First-principles data

DFT-HSE06 predicts that VGaO₃ (R3̄, No. 148) (fixed VAlO₃ cell) has a net magnetization of 0.40 μB per atom. r²SCAN+D3(BJ) gives CuF₃ (C2/m, No. 12) a net magnetization of 0.50 μB per atom. DFT-r2SCAN gives Pd₂Ni (I4/mmm, No. 139) (+1% [001] uniaxial strain) a net magnetization of 0.54 μB per atom. PBEsol+SOC predicts that Ni₅Al (Cmmm, No. 65) (-4.5% [001] uniaxial strain) has a net magnetization of 0.20 μB per atom.